BaAg2Al5 (Immm) / r²SCAN / elastic modulus c11: 128 GPa / elastic modulus c12: 46.8 GPa / elastic modulus c13: 32.6 GPa / elastic modulus c22: 138 GPa / elastic modulus c23: 37.4 GPa / elastic modulus c33: 141 GPa
Y2PdCu3 (Pmm2, no. 25) / r²SCAN / elastic modulus c11: 104 GPa / elastic modulus c12: 65.4 GPa / elastic modulus c13: 63.4 GPa / elastic modulus c22: 138 GPa / elastic modulus c23: 114 GPa / elastic modulus c33: 142 GPa